Relaxed structures from a DFT study of Li on Ga's site at the threading edge (a-type) dislocation in GaN (P63mc)

They can include metastable forms and reference structures, such as a clean host or a free molecule. Learned potentials proposed many of the starting structures, and made any amorphous part.

The defect in the dipole's cell (Ga339LiN340, charge -2), relaxed in r2SCAN:
680
Lattice="27.1075 0 -0.0001 1.6682 27.6389 -0.0003 0 0 10.3674" pbc="T T T"
Ga 16.111 0.29 -0.001
Ga 12.71 0.487 0.001
Ga 5.932 0.689 0
Ga 9.306 0.67 0.001
Ga 17.834 2.939 -0.001
Ga 14.491 3.066 0
Ga 11.087 3.273 0
Ga 7.625 3.457 0.001
Ga 19.527 5.634 -0.001
Ga 18.028 8.425 0.002
Ga 21.16 8.376 0.001
Ga 24.297 8.419 0
Ga 14.94 8.561 0.003
Ga 27.401 8.553 0
Ga 3.313 8.771 0
Ga 11.929 8.769 0.002
Ga 19.627 11.166 0.001
Ga 22.701 11.157 0
Ga 16.588 11.306 0.002
Ga 25.753 11.28 -0.001
Ga 13.6 11.523 0
Ga 18.154 14.038 -0.001
Ga 12.201 14.513 0.001
Ga 6.082 14.646 0
Ga 9.159 14.65 0.001
Ga 13.779 17.248 0.002
Ga 4.517 17.373 -0.001
Ga 7.619 17.428 0.002
Ga 10.719 17.384 0.003
Ga 23.764 19.68 0.008
Ga 15.473 19.972 0.004
Ga 12.356 20.107 0.003
Ga 9.2 20.175 0.001
Ga 21.09 22.316 0.003
Ga 24.69 22.498 0.025
Ga 10.891 22.879 -0.001
Ga 19.426 25.137 0.001
Ga 16.005 25.348 0
Ga 12.618 25.535 0
Ga 9.274 25.616 -0.001
Li 21.203 19.331 0.104
N 21.159 8.376 1.95
N 24.299 8.421 1.949
N 27.407 8.561 1.948
N 3.324 8.789 1.941
N 11.918 8.79 1.943
N 6.141 9.19 1.894
N 9.102 9.185 1.895
N 19.629 11.173 1.941
N 22.698 11.162 1.94
N 16.596 11.323 1.945
N 25.748 11.288 1.94
N 1.633 11.525 1.941
N 13.606 11.542 1.944
N 4.568 11.824 1.927
N 10.674 11.827 1.929
N 7.623 11.944 1.924
N 21.164 13.906 1.926
N 24.19 13.995 1.928
N 18.165 14.061 1.936
N 15.189 14.302 1.942
N 27.158 14.268 1.937
N 3.029 14.517 1.936
N 12.212 14.532 1.94
N 6.079 14.658 1.937
N 9.166 14.662 1.938
N 22.656 16.642 1.887
N 19.721 16.78 1.917
N 25.579 17.005 1.93
N 16.772 17.057 1.934
N 1.466 17.235 1.936
N 13.775 17.264 1.944
N 4.522 17.38 1.941
N 7.621 17.433 1.944
N 10.72 17.394 1.945
N 23.91 19.721 1.925
N 18.453 19.797 1.924
N 26.909 19.943 1.928
N 15.439 19.985 1.945
N 2.891 20.081 1.939
N 12.343 20.111 1.949
N 6.037 20.163 1.946
N 9.199 20.174 1.949
N 24.82 22.513 1.926
N 28.139 22.69 1.943
N 19.473 0.172 1.965
N 22.826 0.201 1.962
N 16.108 0.272 1.967
N 26.229 0.344 1.96
N 2.53 0.514 1.963
N 12.708 0.463 1.968
N 5.934 0.67 1.971
N 9.306 0.652 1.972
N 17.833 2.922 1.963
N 21.147 2.889 1.961
N 24.476 2.943 1.961
N 14.488 3.045 1.966
N 0.744 3.079 1.963
N 11.086 3.245 1.971
N 4.161 3.267 1.969
N 7.626 3.449 1.984
N 19.524 5.626 1.959
N 22.784 5.627 1.958
N 16.26 5.704 1.962
N 26.065 5.708 1.96
N 2.283 5.869 1.965
N 12.957 5.861 1.967
N 5.698 6.143 1.977
N 9.553 6.134 1.978
N 18.026 8.43 1.951
N 14.934 8.575 1.951
N 20.98 22.36 1.966
N 17.525 22.561 1.96
N 4.333 22.829 1.95
N 14.174 22.756 1.958
N 7.613 22.891 1.955
N 10.885 22.868 1.958
N 19.412 25.134 1.971
N 22.826 25.073 1.964
N 15.994 25.331 1.965
N 26.277 25.259 1.957
N 2.569 25.422 1.955
N 12.613 25.517 1.964
N 5.938 25.561 1.96
N 9.274 25.599 1.964
N 21.282 19.636 2.082
Ga 22.624 18.421 2.527
Ga 26.471 21.748 2.548
Ga 19.485 2.016 2.591
Ga 22.818 2.04 2.59
Ga 16.139 2.115 2.593
Ga 26.189 2.173 2.592
Ga 2.485 2.349 2.595
Ga 12.752 2.304 2.596
Ga 5.918 2.527 2.599
Ga 9.327 2.511 2.6
Ga 21.153 4.728 2.593
Ga 17.875 4.763 2.593
Ga 24.44 4.78 2.592
Ga 0.656 4.911 2.593
Ga 14.574 4.884 2.594
Ga 4.048 5.103 2.598
Ga 11.198 5.086 2.599
Ga 7.629 5.314 2.638
Ga 16.432 7.543 2.597
Ga 19.577 7.466 2.595
Ga 22.742 7.467 2.594
Ga 25.899 7.546 2.595
Ga 1.903 7.692 2.596
Ga 13.337 7.688 2.598
Ga 4.917 7.906 2.597
Ga 10.326 7.9 2.598
Ga 21.162 10.213 2.594
Ga 18.073 10.269 2.596
Ga 24.257 10.259 2.594
Ga 15.033 10.422 2.596
Ga 27.314 10.403 2.594
Ga 3.202 10.633 2.591
Ga 12.042 10.636 2.593
Ga 6.121 10.982 2.592
Ga 9.123 10.98 2.593
Ga 19.629 13.003 2.59
Ga 22.698 12.992 2.587
Ga 25.742 13.125 2.589
Ga 16.613 13.168 2.591
Ga 1.611 13.375 2.588
Ga 13.633 13.393 2.592
Ga 4.585 13.639 2.592
Ga 10.658 13.643 2.595
Ga 7.623 13.746 2.594
Ga 21.158 15.721 2.573
Ga 24.203 15.821 2.573
Ga 18.177 15.904 2.575
Ga 27.137 16.121 2.581
Ga 15.219 16.154 2.588
Ga 3.025 16.349 2.589
Ga 12.218 16.364 2.594
Ga 6.08 16.48 2.592
Ga 9.162 16.484 2.594
Ga 19.819 18.614 2.561
Ga 16.899 18.904 2.58
Ga 25.46 18.866 2.572
Ga 1.37 19.075 2.581
Ga 13.862 19.102 2.592
Ga 4.476 19.212 2.587
Ga 10.758 19.225 2.592
Ga 7.618 19.263 2.591
Ga 22.516 21.093 2.596
Ga 19.173 21.522 2.566
Ga 15.796 21.791 2.58
Ga 2.703 21.905 2.575
Ga 12.502 21.938 2.587
Ga 5.982 21.994 2.585
Ga 9.241 22.006 2.588
Ga 21.113 24.187 2.584
Ga 24.591 24.269 2.563
Ga 17.661 24.384 2.584
Ga 28.004 24.509 2.572
Ga 14.266 24.586 2.588
Ga 4.276 24.659 2.583
Ga 7.61 24.727 2.588
Ga 10.926 24.703 2.59
Ga 22.823 26.924 2.583
Ga 19.444 26.979 2.589
Ga 26.222 27.073 2.586
Ga 2.522 27.249 2.587
Ga 16.042 27.167 2.592
Ga 5.923 27.401 2.59
Ga 9.283 27.445 2.592
Ga 12.643 27.36 2.593
Ga 7.62 8.461 2.724
N 16.438 7.536 4.542
N 19.578 7.464 4.543
N 22.741 7.466 4.542
N 25.893 7.542 4.54
N 1.886 7.681 4.535
N 13.354 7.673 4.538
N 4.882 7.879 4.527
N 10.361 7.871 4.529
N 7.62 8.165 4.516
N 18.065 10.25 4.537
N 21.161 10.199 4.536
N 24.264 10.243 4.535
N 15.021 10.395 4.537
N 27.325 10.381 4.534
N 3.213 10.61 4.532
N 12.03 10.612 4.535
N 6.136 10.938 4.51
N 9.108 10.934 4.512
N 19.617 12.975 4.526
N 22.707 12.965 4.524
N 16.584 13.128 4.531
N 25.765 13.095 4.527
N 1.633 13.347 4.531
N 13.61 13.364 4.535
N 4.603 13.613 4.526
N 10.64 13.617 4.529
N 7.623 13.723 4.524
N 21.158 15.679 4.503
N 18.121 15.833 4.51
N 24.23 15.777 4.505
N 15.193 16.123 4.533
N 27.156 16.09 4.526
N 3.04 16.327 4.531
N 12.2 16.342 4.536
N 6.086 16.465 4.532
N 9.156 16.469 4.534
N 22.673 18.374 4.469
N 19.687 18.468 4.484
N 25.464 18.824 4.516
N 16.875 18.875 4.526
N 1.374 19.056 4.53
N 13.851 19.085 4.54
N 4.479 19.204 4.537
N 10.753 19.217 4.542
N 7.618 19.259 4.54
N 22.943 21.435 4.545
N 26.469 21.746 4.536
N 2.699 21.916 4.542
N 5.982 22.005 4.546
N 9.24 22.015 4.548
N 24.575 24.346 4.54
N 28.008 24.545 4.541
N 4.28 24.686 4.548
N 19.483 2.045 4.556
N 16.137 2.141 4.558
N 22.821 2.07 4.554
N 26.191 2.204 4.554
N 12.748 2.336 4.562
N 2.488 2.384 4.559
N 9.324 2.535 4.571
N 5.921 2.552 4.569
N 21.154 4.744 4.551
N 17.876 4.778 4.552
N 24.44 4.799 4.55
N 0.651 4.933 4.552
N 14.577 4.901 4.555
N 4.045 5.129 4.562
N 11.201 5.109 4.564
N 7.629 5.326 4.596
N 19.178 21.544 4.559
N 15.795 21.803 4.553
N 12.501 21.947 4.551
N 21.112 24.197 4.567
N 17.656 24.42 4.556
N 14.261 24.615 4.555
N 7.612 24.749 4.552
N 10.924 24.725 4.554
N 19.441 27.006 4.56
N 22.818 26.965 4.555
N 26.222 27.108 4.553
N 16.036 27.202 4.559
N 2.527 27.286 4.552
N 5.928 27.432 4.557
N 12.637 27.389 4.56
N 9.283 27.47 4.56
Ga 24.649 22.483 5.124
Ga 19.473 0.189 5.181
Ga 22.826 0.218 5.179
Ga 16.111 0.289 5.184
Ga 26.22 0.362 5.18
Ga 2.525 0.541 5.182
Ga 12.71 0.487 5.185
Ga 5.931 0.688 5.184
Ga 9.306 0.67 5.185
Ga 17.834 2.939 5.183
Ga 21.149 2.904 5.182
Ga 24.476 2.962 5.181
Ga 0.739 3.103 5.182
Ga 14.491 3.065 5.183
Ga 4.159 3.298 5.183
Ga 11.087 3.273 5.184
Ga 7.625 3.457 5.185
Ga 19.527 5.634 5.183
Ga 22.783 5.637 5.182
Ga 16.266 5.711 5.182
Ga 26.059 5.72 5.18
Ga 2.273 5.88 5.176
Ga 12.966 5.868 5.177
Ga 5.697 6.17 5.174
Ga 9.552 6.157 5.174
Ga 18.028 8.425 5.186
Ga 21.16 8.376 5.185
Ga 24.297 8.419 5.184
Ga 14.939 8.56 5.186
Ga 27.402 8.552 5.185
Ga 3.313 8.77 5.184
Ga 11.928 8.768 5.186
Ga 6.171 9.135 5.164
Ga 9.072 9.129 5.165
Ga 19.626 11.165 5.186
Ga 22.702 11.156 5.184
Ga 16.586 11.304 5.186
Ga 25.755 11.277 5.184
Ga 1.64 11.509 5.181
Ga 13.598 11.522 5.184
Ga 4.585 11.799 5.179
Ga 10.656 11.8 5.181
Ga 7.622 11.922 5.179
Ga 21.164 13.896 5.181
Ga 18.144 14.03 5.183
Ga 24.202 13.984 5.182
Ga 15.178 14.282 5.182
Ga 27.168 14.255 5.178
Ga 3.04 14.501 5.182
Ga 12.198 14.512 5.185
Ga 6.083 14.646 5.183
Ga 9.159 14.649 5.185
Ga 22.673 16.621 5.184
Ga 19.68 16.686 5.181
Ga 16.771 17.036 5.181
Ga 25.573 16.992 5.172
Ga 1.461 17.223 5.18
Ga 13.772 17.246 5.186
Ga 4.519 17.373 5.184
Ga 7.619 17.428 5.186
Ga 10.717 17.384 5.187
Ga 23.85 19.685 5.179
Ga 18.485 19.756 5.192
Ga 26.861 19.93 5.173
Ga 15.462 19.968 5.186
Ga 2.867 20.08 5.178
Ga 12.353 20.107 5.187
Ga 6.028 20.166 5.182
Ga 9.199 20.175 5.185
Ga 21.096 22.308 5.233
Ga 17.561 22.568 5.185
Ga 28.082 22.703 5.166
Ga 4.313 22.843 5.177
Ga 14.191 22.767 5.182
Ga 7.608 22.905 5.181
Ga 10.89 22.879 5.183
Ga 19.426 25.134 5.183
Ga 22.826 25.091 5.175
Ga 16.004 25.349 5.184
Ga 26.248 25.252 5.17
Ga 2.554 25.441 5.176
Ga 12.617 25.535 5.184
Ga 5.932 25.58 5.18
Ga 9.274 25.616 5.183
Ga 21.206 19.157 5.282
N 19.471 0.173 7.148
N 22.825 0.198 7.145
N 26.223 0.335 7.144
N 2.527 0.511 7.147
N 17.832 2.922 7.147
N 21.147 2.888 7.145
N 24.476 2.941 7.145
N 14.488 3.044 7.15
N 0.742 3.076 7.147
N 19.524 5.625 7.143
N 22.784 5.626 7.142
N 16.26 5.703 7.146
N 26.065 5.708 7.144
N 2.282 5.868 7.149
N 18.026 8.429 7.135
N 21.159 8.376 7.134
N 24.299 8.421 7.133
N 14.933 8.573 7.135
N 27.407 8.562 7.132
N 3.323 8.789 7.125
N 11.918 8.789 7.127
N 6.141 9.19 7.077
N 9.102 9.185 7.079
N 19.63 11.173 7.125
N 22.698 11.163 7.123
N 16.594 11.319 7.128
N 25.746 11.291 7.125
N 1.632 11.526 7.124
N 13.605 11.541 7.128
N 4.567 11.824 7.111
N 10.674 11.827 7.113
N 7.622 11.944 7.108
N 21.166 13.909 7.108
N 18.157 14.049 7.117
N 24.186 14.006 7.112
N 15.187 14.3 7.126
N 27.157 14.27 7.121
N 3.028 14.518 7.12
N 12.211 14.532 7.124
N 6.077 14.658 7.12
N 9.165 14.662 7.122
N 19.698 16.735 7.091
N 22.651 16.679 7.089
N 25.572 17.006 7.112
N 16.771 17.054 7.123
N 1.461 17.236 7.12
N 13.773 17.264 7.128
N 4.519 17.381 7.125
N 7.619 17.433 7.128
N 10.718 17.394 7.129
N 21.2 19.503 7.064
N 23.906 19.739 7.099
N 18.442 19.795 7.112
N 26.889 19.934 7.11
N 15.438 19.981 7.126
N 2.881 20.08 7.123
N 12.342 20.111 7.132
N 6.033 20.163 7.13
N 9.197 20.174 7.133
N 24.688 22.481 7.106
N 17.543 22.556 7.147
N 28.106 22.686 7.125
N 4.323 22.827 7.134
N 14.178 22.754 7.142
N 7.609 22.891 7.139
N 10.885 22.867 7.141
N 22.824 25.082 7.146
N 26.26 25.233 7.135
N 15.997 25.328 7.149
N 2.562 25.416 7.138
N 12.614 25.516 7.148
N 5.935 25.559 7.144
N 9.273 25.598 7.147
N 16.109 0.27 7.151
N 12.709 0.461 7.152
N 5.933 0.669 7.154
N 9.306 0.651 7.156
N 11.086 3.245 7.155
N 4.16 3.266 7.153
N 7.625 3.448 7.168
N 12.957 5.86 7.151
N 5.697 6.142 7.161
N 9.553 6.133 7.162
N 21.083 22.33 7.185
N 19.417 25.126 7.153
Ga 26.461 21.731 7.74
Ga 19.484 2.017 7.775
Ga 22.819 2.039 7.774
Ga 16.14 2.113 7.777
Ga 26.187 2.168 7.775
Ga 2.484 2.348 7.779
Ga 12.752 2.304 7.78
Ga 5.918 2.526 7.783
Ga 9.327 2.51 7.783
Ga 21.153 4.727 7.776
Ga 17.875 4.763 7.777
Ga 24.44 4.779 7.776
Ga 0.655 4.909 7.777
Ga 14.574 4.883 7.778
Ga 4.047 5.103 7.782
Ga 11.198 5.085 7.783
Ga 7.629 5.314 7.821
Ga 16.432 7.543 7.781
Ga 19.577 7.466 7.779
Ga 22.742 7.467 7.778
Ga 25.899 7.546 7.779
Ga 1.903 7.692 7.78
Ga 13.336 7.687 7.782
Ga 4.916 7.906 7.781
Ga 10.326 7.9 7.782
Ga 21.162 10.214 7.778
Ga 18.074 10.269 7.78
Ga 24.256 10.26 7.778
Ga 15.032 10.419 7.78
Ga 27.313 10.405 7.778
Ga 3.201 10.633 7.775
Ga 12.041 10.636 7.777
Ga 6.12 10.983 7.776
Ga 9.123 10.98 7.777
Ga 19.63 13.005 7.775
Ga 22.698 12.994 7.773
Ga 25.738 13.13 7.775
Ga 16.609 13.161 7.778
Ga 1.609 13.376 7.773
Ga 13.631 13.392 7.776
Ga 4.584 13.639 7.776
Ga 10.657 13.643 7.779
Ga 7.621 13.746 7.778
Ga 21.161 15.727 7.769
Ga 24.188 15.835 7.776
Ga 18.164 15.884 7.783
Ga 27.132 16.121 7.77
Ga 15.215 16.153 7.776
Ga 3.021 16.35 7.774
Ga 12.216 16.364 7.779
Ga 6.078 16.481 7.776
Ga 9.161 16.484 7.778
Ga 22.599 18.492 7.796
Ga 19.766 18.558 7.803
Ga 16.894 18.904 7.787
Ga 25.448 18.852 7.78
Ga 1.362 19.074 7.769
Ga 13.862 19.102 7.778
Ga 4.471 19.212 7.771
Ga 10.757 19.225 7.777
Ga 7.616 19.263 7.775
Ga 23.031 21.412 7.762
Ga 19.213 21.504 7.758
Ga 15.805 21.788 7.764
Ga 2.691 21.903 7.76
Ga 12.503 21.937 7.771
Ga 5.977 21.993 7.768
Ga 9.24 22.005 7.772
Ga 21.117 24.183 7.77
Ga 24.578 24.297 7.756
Ga 17.665 24.379 7.772
Ga 28.001 24.505 7.762
Ga 14.267 24.585 7.772
Ga 4.273 24.657 7.768
Ga 7.609 24.726 7.772
Ga 10.926 24.703 7.773
Ga 22.819 26.931 7.771
Ga 19.445 26.975 7.773
Ga 26.217 27.063 7.769
Ga 2.521 27.245 7.772
Ga 16.043 27.165 7.776
Ga 5.922 27.4 7.774
Ga 9.283 27.444 7.776
Ga 12.644 27.359 7.777
Ga 7.62 8.462 7.908
N 19.482 2.045 9.74
N 16.136 2.142 9.741
N 22.822 2.071 9.737
N 26.192 2.205 9.736
N 12.748 2.336 9.745
N 2.489 2.385 9.742
N 21.154 4.744 9.734
N 17.876 4.779 9.736
N 24.44 4.799 9.734
N 0.652 4.933 9.736
N 14.577 4.902 9.739
N 4.045 5.13 9.746
N 11.201 5.109 9.748
N 16.438 7.536 9.726
N 19.578 7.464 9.726
N 22.741 7.466 9.725
N 25.893 7.543 9.723
N 1.886 7.681 9.719
N 13.354 7.673 9.722
N 4.882 7.88 9.71
N 10.361 7.872 9.712
N 7.62 8.165 9.7
N 18.066 10.25 9.721
N 21.161 10.198 9.719
N 24.264 10.242 9.719
N 15.022 10.395 9.722
N 27.324 10.383 9.718
N 3.212 10.611 9.716
N 12.031 10.613 9.718
N 6.136 10.938 9.694
N 9.108 10.935 9.696
N 19.619 12.973 9.71
N 22.706 12.963 9.709
N 16.588 13.129 9.717
N 25.76 13.098 9.711
N 1.63 13.349 9.715
N 13.613 13.366 9.72
N 4.602 13.614 9.71
N 10.642 13.617 9.712
N 7.623 13.723 9.707
N 21.156 15.675 9.688
N 18.141 15.835 9.711
N 24.216 15.783 9.699
N 15.2 16.126 9.719
N 27.148 16.095 9.712
N 3.037 16.328 9.715
N 12.203 16.343 9.721
N 6.085 16.465 9.716
N 9.157 16.469 9.718
N 22.623 18.414 9.652
N 19.732 18.478 9.663
N 25.449 18.838 9.712
N 16.884 18.888 9.723
N 1.371 19.058 9.714
N 13.855 19.088 9.726
N 4.479 19.205 9.72
N 10.754 19.218 9.726
N 7.618 19.259 9.724
N 23.026 21.502 9.743
N 19.198 21.558 9.736
N 15.797 21.806 9.734
N 26.484 21.752 9.703
N 2.702 21.917 9.722
N 12.502 21.948 9.734
N 5.983 22.005 9.728
N 9.241 22.015 9.732
N 21.115 24.212 9.747
N 17.658 24.42 9.741
N 24.586 24.357 9.72
N 28.011 24.548 9.726
N 14.261 24.616 9.738
N 4.281 24.687 9.731
N 7.612 24.749 9.735
N 10.924 24.725 9.737
N 19.441 27.008 9.743
N 22.819 26.968 9.741
N 26.225 27.111 9.733
N 16.036 27.202 9.742
N 2.529 27.287 9.735
N 5.928 27.432 9.74
N 12.637 27.39 9.744
N 9.283 27.47 9.743
N 9.324 2.535 9.754
N 5.921 2.552 9.753
N 7.629 5.326 9.78
Ga 6.171 9.135 10.348
Ga 9.072 9.129 10.349
Ga 22.643 16.698 10.326
Ga 19.717 16.76 10.347
Ga 19.474 0.189 10.365
Ga 22.828 0.218 10.362
Ga 26.221 0.364 10.364
Ga 2.526 0.542 10.366
Ga 21.149 2.904 10.365
Ga 24.476 2.963 10.365
Ga 0.74 3.104 10.365
Ga 4.159 3.298 10.366
Ga 22.783 5.637 10.365
Ga 16.266 5.711 10.365
Ga 26.059 5.72 10.363
Ga 2.274 5.881 10.359
Ga 12.966 5.868 10.361
Ga 5.697 6.17 10.357
Ga 9.552 6.158 10.358
Ga 1.638 11.511 10.364
Ga 4.585 11.8 10.363
Ga 10.657 11.801 10.365
Ga 7.622 11.922 10.363
Ga 21.165 13.905 10.362
Ga 24.194 13.995 10.362
Ga 15.183 14.286 10.365
Ga 27.162 14.259 10.36
Ga 3.038 14.502 10.365
Ga 16.79 17.044 10.356
Ga 25.555 17.004 10.353
Ga 1.455 17.225 10.362
Ga 18.57 19.731 10.359
Ga 26.849 19.935 10.358
Ga 2.865 20.081 10.362
Ga 6.028 20.166 10.366
Ga 17.569 22.561 10.361
Ga 28.088 22.703 10.354
Ga 4.315 22.843 10.36
Ga 14.193 22.768 10.364
Ga 7.609 22.904 10.365
Ga 22.834 25.09 10.361
Ga 26.251 25.257 10.364
Ga 2.556 25.443 10.361
Ga 5.933 25.581 10.364
